First-principles data

With OFR2, we obtain for Ta3NbRh4In2 (Amm2) (+0.8% biaxial strain in the (010) plane) an electronic density of states near the Fermi level (within about 0.2 eV) of 0.738 states/eV per atom.
Calculations on Zr2PtAl3 (Cmmm) with HSE06 (remark: without LO-TO splitting) yield a highest Γ-point phonon frequency of 319 cm⁻¹.
With HSE06, we obtain for CaB2SiO6 (R-3) a computed minimum direct band gap of 8.018 eV.
With MACE-MPA-0 (machine-learned potential), we obtain for InAuCu2Sn8 (I4/mmm) a min. optical phonon freq. at Γ (imag. as negative) of 29.61 cm⁻¹.
With OFR2, we obtain for AgCuPbSiTe4 (I-4) a directionally averaged hole effective mass (harmonic mean) of 0.368 mₑ.
Calculations on Rb2AuBr (Cmcm) (on the lattice of Rb2AuCl) with HSE06 yield a computed minimum direct band gap of 0.795 eV.
Calculations on FeNi2Te4 (C2/m) with r2SCAN yield a shortest Fe–X distance (X in the first shell) of 2.587 Å and a largest Fe–ligand distance in the first coordination shell of 2.819 Å.
Calculations on Na2YInI6 (R3) with LDA yield a volume of 37.2 Å3/atom.
With HSE06, we obtain for CsKRb2Mg4P4 (I4mm) (-1% biaxial strain in the (100) plane) a computed bandgap of 2.37 eV.
Calculations on Ba2AlTaO6 (Fm-3m) (at 8 GPa) with HSE06+BSE yield an Eb^exc of the direct-exciton ground state of 0.728 eV and a refractive index at 589 nm including excitonic effects of 2.206.
With PBEsol, we obtain for CaPbCdO2Cl2 (Cm) a me* of 0.86 mₑ.
With PBEsol, we obtain for SrAuO2 (C2/m) a n_avg (long-wavelength limit, mean over directions) of 2.554.